Formula, Case, Theory, Average number of H-bonds donated to outer-shell waters, Average number of H-bonds accepted from outer-shell waters
aqueous C6H16NO3⁺, "singlet, protonated at alcohol O ×3 and amine N; ligand, in any protonation state: triethanolamine", B3LYP-D4/C-PCM with 12 explicit outer waters, 3, 4
aqueous C4H8NO4⁺, "singlet, protonated at amine N and carboxyl O ×2; ligand, in any protonation state: iminodiacetate", B3LYP-D4/C-PCM with 12 explicit outer waters, 4, 2.7
aqueous C2H5O7P2³⁻, "singlet, closed by a hydrogen bond from an acidic OH to another of its oxygens, protonated at alcohol O and phosphoryl O; ligand, in any protonation state: 1-hydroxyethane-1,1-diphosphonate", B3LYP-D4/C-PCM with 12 explicit outer waters, 0.0, 12.7
CN⁻ in water, "singlet; ligand, in any protonation state: cyanide", B3LYP-D4/C-PCM with 12 explicit outer waters, 0.0, 3.7